DFT results

| formula | case | functional | remark | principal ¹¹⁵In hyperfine value (smallest in size) [MHz] | principal ¹¹⁵In hyperfine value (middle in size) [MHz] | principal ¹¹⁵In hyperfine value (largest in size) [MHz] |
|---|---|---|---|---|---|---|
| cubic In$_2$O$_3$ | gallium on the indium site complexed with an oxygen self-interstitial, charge +1, spin 1/2, on the In site with 6 O at a mean 2.19 Å, about C1 symmetry, nucleus: In with 6 O at 2.09 to 2.23 Å, 3.17 Å from the atom with the most spin | HSE06 | the isotropic part lacks core polarization | -19.3 | -21.4 | -22.2 |